- tilasite (CaMgAsO₄F), substitutional P impurity at the O site (PO) (3-fold site), dopant: P, 6.25%: GGA-PBEsol total magnetization of the cell 1 μB, largest on-site spin moment 0.379 μB
- Gd₂SCl₄ in C2/c, neutral S-on-Cl antisite defect (SCl) (next to 2 Gd), 28-atom supercell: r2SCAN meta-GGA total magnetization of the cell 57 μB, largest on-site spin moment 6.770 μB
- ordered inverse spinel Zn₂TiO₄, substitutional Mo impurity at the Ti site (MoTi), 1 out of 4: GGA-PBEsol total magnetization of the cell 1.998 μB
- RhCo₃N in Pm-3m, substitutional O impurity at the N site (ON), 1 out of 8: HSE06 hybrid DFT total magnetization of the cell 54.61 μB, largest on-site spin moment 2.117 μB
- chalcopyrite CuGaSe₂, substitutional Mo impurity at the Ga site (MoGa), 1 out of 8: r2SCAN meta-GGA total magnetization of the cell 1 μB, largest on-site spin moment 0.833 μB
- spinel Mg₂SiO₄, substitutional Re impurity at the Mg site (ReMg), 1 out of 8: GGA-PBEsol total magnetization of the cell 1 μB, largest on-site spin moment 0.590 μB
- SrIn₂N₂ in P6₃/mmc, neutral In vacancy (VIn), 40-atom supercell: r2SCAN+D3(BJ) total magnetization of the cell 1 μB, largest on-site spin moment 0.331 μB
- Rb₂HgC₄N₄ in I4₁/amd, neutral C-on-N antisite defect (CN), 44-atom supercell: PBEsol+D3(BJ) total magnetization of the cell 1 μB, largest on-site spin moment 0.539 μB
- TlZnCl3 in C2/m, neutral Zn vacancy, 30-atom cell: DFT-LDA total magnetization of the cell 1.998 μB, largest on-site spin moment 0.342 μB
- Sc2VAlO6 in R3, N substituting for O (site 2 of 2), 16.7% N: DFT-LDA total magnetization of the cell 1 μB, largest on-site spin moment 0.897 μB
- In₄Ga₂P₅As in Pm, neutral In vacancy (VIn) (site 2 of 4), 24-atom supercell: PBEsol+D3(BJ) (remark: doubtful: the moment doesn't fit the electron count, so bands are partly filled on this k-mesh) total magnetization of the cell 0.736 μB, largest on-site spin moment 0.096 μB
- Y₂Sc₂GaN₅ in R3m, neutral Y vacancy (VY) (site 2 of 2), 30-atom supercell: DD-PBE0 (remark: doubtful) total magnetization of the cell 1.001 μB
- rhombohedral ScF₃ in R-3c, neutral H in an interstitial position (Hᵢ), 32-atom supercell: GGA-PBEsol total magnetization of the cell 1 μB
- β-InSe in P6₃/mmc, substitutional vanadium impurity at the Se site, 1 out of 16: r2SCAN+rVV10 (remark: doubtful: the moment doesn't fit the electron count, so bands are partly filled on this k-mesh) total magnetization of the cell 2.778 μB, largest on-site spin moment 2.713 μB
- GaAl₅PAs₅ in R3, neutral As vacancy (VAs) (site 1 of 3), 24-atom supercell: vdW-DF2 (remark: doubtful) total magnetization of the cell 0.204 μB, largest on-site spin moment 0.014 μB
- HfVO₄ in P2/c, neutral Hf-on-vanadium antisite defect (Hf_V), 24-atom supercell: r2SCAN meta-GGA total magnetization of the cell 3 μB, largest on-site spin moment 0.836 μB
- MgB₂C₂ in Pnnm, neutral C self-interstitial (Cᵢ), 60-atom supercell: DFT-LDA (remark: doubtful: the moment doesn't fit the electron count, so bands are partly filled on this k-mesh) total magnetization of the cell 0.674 μB, largest on-site spin moment 0.107 μB
- SrCaSiO₄ in P2₁/m, substitutional Al impurity at the Si site (AlSi), 1 out of 4: TASK total magnetization of the cell 1 μB, largest on-site spin moment 0.625 μB
- Hf₃TiS₇Se in Cm, neutral S vacancy (VS) (site 6 of 7), 36-atom supercell: r2SCAN+D3(BJ) total magnetization of the cell 2 μB, largest on-site spin moment 0.597 μB
- delafossite AgAlO2 in R-3m, Ta substituting for Ag, 1 in 7: r2SCAN+rVV10 total magnetization of the cell 2 μB
- BaZnSe₂ in P4₂/m, substitutional Ga impurity at the Zn site (GaZn), 1 out of 8: r2SCAN+rVV10 total magnetization of the cell 1 μB, largest on-site spin moment 0.221 μB
- Mg₂ZnWO₆ in R3, substitutional Ag impurity at the Mg site (AgMg) (site 2 of 2), 1 out of 8: AK13 total magnetization of the cell 0.999 μB, largest on-site spin moment 0.406 μB
- Fr2Te3 in Cc, As substituting for Te (5-fold site), 1 in 18: r2SCAN meta-GGA total magnetization of the cell 1 μB, largest on-site spin moment 0.264 μB
- BaAl2Se2Te2 in Cccm, neutral Al vacancy, 28-atom cell: DFT-LDA total magnetization of the cell 0.985 μB, largest on-site spin moment 0.170 μB